First-principles data

Compound; Functional; Length of the breaking Mo-O bond in the transition state [Å]; Absolute value of the transition-state imaginary frequency, frozen slab [cm-1]; q_Bader(ads) at the TS [e]; ZPE correction to the forward barrier [eV]
transfer of one oxygen atom from adsorbed MoO₂(NH₂) to the Mo/N-terminated β-Mo₂N(001) surface to leave adsorbed MoO(NH₂); rev-vdW-DF2; 3.22; 51; -1.45; -0.04
MoOF* dissociation to MoF* + O* at the (111) surface of molybdenum; rev-vdW-DF2; 2.96; 98; -1.47; -0.03